H6K2Pt (Fm-3m, cubic) by r2SCAN meta-GGA -> static k value 5.2
Ba2YO3F (P4/nmm), holes by HSE06+SOC -> (PF/τ)_max (300 K) 19 ×10¹⁰ W/(m K² s), (PF/τ)_max (600 K) 40 ×10¹⁰ W/(m K² s), (PF/τ)_max (900 K) 44 ×10¹⁰ W/(m K² s)